vdW-DF2 gives BaAl2ZrO6 in R-3 a formation energy of -3.37 eV/atom.
r2SCAN meta-GGA predicts that α2-trititanium aluminide (+1.2% (10-10) biaxial strain) has an energy relative to the unstrained cell of 3.219 meV/atom and a mean in-plane stress, positive in tension of 2.639 GPa.
DFT (PBEsol) gives Mn8FeCoZn2 in I4/mmm (remark: not the ground state; doubtful) a density of 8.584 g/cm³, a mean distance to the nearest neighbour of 2.448 Å, a lattice constant a of 3.543 Å, a lattice constant c of 21.11 Å and a mean distance from the Mn site to its first shell of neighbours of 2.525 Å.
r2SCAN meta-GGA gives the Ta-Nb-Au-Ag compound TaNbAu8Ag2 in P4/mmm, no. 123 a volume of 17.5 Å³/atom.
PET-OMat-S (machine-learned potential) predicts that half-Heusler NbIrGe in F-43m has a longitudinal speed of sound in a polycrystal of 5.144 km/s, a transverse speed of sound in a polycrystal of 2.585 km/s and an elastic Debye temperature of 327.5 K.
DFT (PBEsol) predicts that Pb2Cd4Se3Te3 in Cm, no. 8 (under 3 GPa) has a lattice constant a of 7.169 Å, a lattice constant b of 12.83 Å, a lattice constant c of 8.369 Å, a density of 6.992 g/cm³, a mean distance to the nearest neighbour of 2.716 Å and a shortest distance from Se to its first shell of neighbours of 2.594 Å.
r2SCAN meta-GGA predicts that the molybdenum iridium oxide Mo2IrO6 in P-3m1, no. 164 (under 10 GPa) (remark: not the ground state) has a lattice constant a of 3.479 Å, a lattice constant c of 8.265 Å, a density of 9.204 g/cm³, a mean distance to the nearest neighbour of 2.079 Å, a shortest distance from Mo to its first shell of neighbours of 2.093 Å and a longest distance from Mo to its first shell of neighbours of 2.125 Å.
r2SCAN meta-GGA predicts that the V-Nb-W compound V10NbW in C2/m, no. 12 (C2/m-ordered) has a density of states within about 0.4 eV of the Fermi level of 1.451 states/eV per atom.
DFT (PBEsol) gives the La-Lu-Ag compound La2LuAg in I4/mmm, no. 139 a formation energy of -0.11 eV/atom.
HSE06 hybrid DFT gives the Y-Ni-Al-Sn compound YNiAl4Sn2 in R-3m, no. 166 a volume of 20.9 Å³/atom.
r2SCAN meta-GGA predicts that RuRh2In3 in I4/mmm has a density of states within about 0.4 eV of the Fermi level of 0.301 states/eV per atom.
EAM (force field) predicts that triiron aluminide in I4/mmm, no. 139 (-3% (001) biaxial strain) has a volume of 12.2 Å³/atom.
PET-MAD-S 1.6 (machine-learned potential) predicts that V2Ga in Cmcm has a lowest optical phonon at the zone centre (negative if imaginary) of 160.0 cm⁻¹.
DFT (PBEsol) gives HgAl4As4Se in R3m a volume of 23.9 Å³/atom.
PET-OMat-S (machine-learned potential) gives the strontium nickel tin germanide SrNiSn2Ge in I4mm, no. 107 an elastic constant C44 of 26.27 GPa, a Poisson's ratio (Hill average) of 0.310, a longitudinal speed of sound in a polycrystal of 3.829 km/s, a transverse speed of sound in a polycrystal of 2.009 km/s and an elastic Debye temperature of 234.6 K.
LAK predicts that ordered Mo0.5W0.5Te2 in P-6m2, no. 187 (remark: doubtful: it includes the strain energy of another functional's geometry) has a formation energy of -0.09 eV/atom.
r²SCAN+rVV10 predicts that the Pt-Ni compound PtNi4 in I4/mmm, no. 139 has a density of states within about 0.2 eV of the Fermi level of 1.267 states/eV per atom, a spin polarisation near the Fermi level of -74.33 %, a largest spin moment on one atom of 0.817 μB and an orbital moment of the most magnetic element of 0.053 μB.
PET-OMat-S (machine-learned potential) predicts that the tungsten molybdenum titanium carbide WMo3TiC5 in Amm2, no. 38 has a volume of 10.5 Å³/atom.
r²SCAN-L gives the calcium nickel oxide CaNiO2 in P4/mmm, no. 123 (under 4 GPa) (remark: doubtful) a mean Fermi velocity of 2.234 10⁵ m/s, a spin polarisation near the Fermi level of -49.40 % and a largest spin moment on one atom of 0.186 μB.
DFT-LDA gives Zn3Hg3S4Te2 in P3m1, no. 156 (remark: doubtful: it includes the strain energy of another functional's geometry) a formation energy of -0.34 eV/atom.
MACE-MPA-0 (machine-learned potential) gives the rubidium chromium hydride Rb3CrH6 in Fm-3m, no. 225 a volume of 17.8 Å³/atom.
r2SCAN meta-GGA gives the Ti-Ta-Ir-Ru compound TiTaIrRu5 in Pmm2, no. 25 (at the lattice parameters of TiTaIrCo5) a mean distance to the nearest neighbour of 2.545 Å and a mean distance from the Ru site to its 12 nearest neighbours of 2.567 Å.
vdW-DF2 predicts that CuAl4Sb4Te in Cm has a density of states within about 0.2 eV of the Fermi level of 0.325 states/eV per atom.
DFT (PBEsol) predicts that ZrSiC2 in P3m1 (+1% biaxial strain in the (0001) plane) has a lattice constant a of 3.338 Å, a lattice constant c of 22.09 Å, a density of 4.467 g/cm³, a mean distance to the nearest neighbour of 1.978 Å, a shortest distance from Zr to its first shell of neighbours of 2.101 Å and a longest distance from Zr to its first shell of neighbours of 2.247 Å.